Simulation summary

| crystal | symmetry | method | result |
|---|---|---|---|
| La3IrNSe | P21/m | r2SCAN+rVV10 | electric field gradient V_zz at Ir -18.3 ×10²¹ V/m²; (V_xx − V_yy)/V_zz at the Ir site 0.19; Ir quadrupolar coupling constant C_Q (absolute value) 362 MHz; highest zero-field quadrupole resonance frequency of the Ir nuclei 182 MHz |
| MgHg4S5 | I-4m2 | HSE06 + SOC | intrinsic conductivity per unit relaxation time (σ/τ) at T = 600 K 0.00054 ×10¹⁸ per Ω m s; intrinsic conductivity per unit relaxation time (σ/τ) at T = 900 K 0.020 ×10¹⁸ per Ω m s |